Computed values

TiN (100), bare, reaction MoCl5 → MoCl4* + Cl* at a full inhibitor layer of CF3COOH (bound by CF3COOH → C2O2F3* + ½ H2; 5.6 per nm²), A = 1.78 nm², P = 10 Pa by transition-state theory on r²SCAN+rVV10 (remark: not checked against measurements; from a constrained structure, not a true saddle; with estimated vibrations) -> Arrhenius parameter Ea for the rate constant from the adsorbed state at 400 °C 2.30 eV, log10 of the attempt frequency for reaction from the adsorbed state in s⁻¹ at 400 °C 10.8, log10(k/s⁻¹) from the adsorbed state at 400 °C -6.5, decadic logarithm of the reaction probability per incident molecule at 400 °C -21.7
C at the coincidence interface of Ir(111) with β-Si3N4(0001), one solute atom per 1.60 nm², matched at 25:3 surface cells, rotated by 30°, Si3N4 strained by 3.2% and 3.2% by RPBE (remark: the same calculation in r2SCAN missed its lab check; an idealized interface, with no sites tried inside the Si3N4) -> ΔW_sep per solute atom (Rice-Wang), solute on the Ir fracture surface, negative for embrittlement 0.35 eV
InCl3 on the bare RuAl(110) surface, coverage 1.00 per nm², reacted: split into InCl (on Ru) and 2 × Cl (on Al and Ru), 2 In-Cl bonds opened by vdW-DF2 -> shortest bond from adsorbate In to surface Ru 2.78 Å
scission of surface-bound CH2C(C)CO into surface-bound CH2CC and CO on Ru(10-15) by rev-vdW-DF2 (remark: this method missed its lab check) -> forward activation barrier from the adsorbed reactant 0.16 eV
a-SiO2 with 4.1 surface OH sites per nm², band of the antisymmetric Si-C stretch of CH3 bonded to Si (mixed with the skeletal bend at Si bonded to two C, Cl and O; rock of CH3 bonded to Si; one mode per cell) at the reacting site after the step O-H* + SiMe3Cl → O-SiMe2Cl* + CH4, cell area 1.5 nm² by r²SCAN+rVV10 (remark: such values missed their lab check in r2SCAN+rVV10; one small patch, and a learned potential made the glass; the product may have lower forms) -> harmonic normal-mode frequency 815 cm-1, harmonic vibrational frequency upon H-to-D isotopic substitution 733 cm-1
the reaction AlH2I* → AlHI* + H* on Al/Sc-terminated Al3Sc(111) by rev-vdW-DF2 (remark: this method puts whole depositions too far uphill) -> energy change of the surface reaction, each species adsorbed on its own -0.39 eV
H2O2 on unpassivated, bare Mo(110), coverage 0.89 per nm², reacted: split into 2 × OH (on Mo), 1 O-O bond opened by RPBE -> shortest bond from adsorbate O to surface Mo 2.16 Å
gaseous MoCp(CO)(NO)⁺, doublet, cation of: carbonyl(cyclopentadienyl)(nitrosyl)molybdenum by ωB97X-D3(BJ) -> Hirshfeld charge on Mo 0.62 e, net Hirshfeld charge on the C₅H₅ ligand 0.29 e, total Hirshfeld charge of the carbon monoxide ligand 0.14 e, Hirshfeld charge on the nitrosyl ligand -0.05 e, Hirshfeld Nα − Nβ for the Mo atom 1.12, Hirshfeld spin on Cp 0.11